Calculated properties

Compound, Symmetry, System, Theory, Remark, ²⁷Al isotropic hyperfine coupling constant [MHz], Axial part b of the aluminum-27 hyperfine interaction (A∥ = A_iso + 2b) [MHz]
wurtzite AlN, "P6_3mc, no. 186", "oxygen-on-nitrogen substitution complexed with a zirconium-on-aluminum substitution, charge 0, spin 1, about Cs symmetry, nucleus: Al with 4 N at 1.84 to 1.90 Å, 3.26 Å from the atom with the most spin, mean of 2 alike", hybrid DFT (HSE06), the ground state is unsure; the isotropic part lacks core polarization, 13.1, 0.87
θ-Al2O3, "C2/m, no. 12", "magnesium-on-aluminum substitution complexed with an aluminum-site vacancy, charge -1, spin 3/2, on the Al site with 4 O at a mean 1.77 Å and the Al site with 6 O at a mean 1.93 Å, about Cs symmetry, nucleus: Al with 6 O at 1.85 to 1.95 Å, part of the defect, 3.6 Å from the atom with the most spin", r2SCAN on HSE06 geometries, the ground state is unsure; the isotropic part lacks core polarization, -4.02, -0.24